First-principles data

rev-vdW-DF2//r2SCAN+rVV10 run on monoclinic HfO2(001) after amination to coverages of 3.8 nm⁻² bridging NH2 and 3.8 nm⁻² bridging OH, Mo(CO)6 adsorbed, 1.06 nm² surface unit cell (remark: not checked against measurements; the slab has a lower form) finished: energy of molecular adsorption, with negative values meaning bound = -0.43 eV
optB88-vdW//r2SCAN+rVV10 run on clean TiN (100) facet, bis(ethylcyclopentadienyl)ruthenium adsorbed on a full inhibitor layer of (dimethylamino)dimethyl(octyl)silane (bound by SiMe2(nOct)(NMe2) → SiC12H28N* + ½ H2; 1.1 per nm²), 1.78 nm² surface unit cell (remark: not checked against measurements; its electronic state is in doubt) finished: energy of molecular adsorption, with negative values meaning bound = -0.82 eV